Simulation summary

With HSE, we obtain for Ta substituting for Cr in CrF5 (Pbcm) (1 in 4) (remark: doubtful: it includes the strain energy of another functional's geometry) a substitution energy of -7.25 eV.
Calculations on Ge substituting for Ga (site 2 of 2) in Ti4AuGa3 (P4/mmm) (1 in 12) with GGA-PBEsol yield a substitution energy of -0.09 eV.
Calculations on a bromine-on-sulfur substitution in HfTaS₂Se₂ (No. 12) (1 out of 12) with mBEEF (remark: doubtful: it includes the strain energy of another functional's geometry) yield a substitution energy of -0.28 eV.
Calculations on Ba substituting for Sr in SrPdSn3 (I4mm) (1 in 5) with GGA-PBEsol yield a substitution energy of -0.40 eV.
Calculations on substitutional scandium in body-centered cubic gold (1 out of 32) with r2SCAN+SOC (remark: doubtful) yield a substitution energy of -2.57 eV.
Calculations on a lead-on-aluminum substitution in Cd₄Al₆O₁₂Te (No. 217) (1 out of 12) with HSE (remark: doubtful: it includes the strain energy of another functional's geometry) yield a substitution energy of 7.62 eV.
Calculations on a silicon-on-gallium substitution in YPt₄GaAl₂ (No. 166) (1 out of 4) with r2SCAN+rVV10 (remark: doubtful: it includes the strain energy of another functional's geometry) yield a substitution energy of 0.12 eV.
With HSE, we obtain for a germanium-on-gallium substitution in AuZn₄Ga (No. 123) (1 out of 4) (remark: doubtful) a substitution energy of 0.47 eV.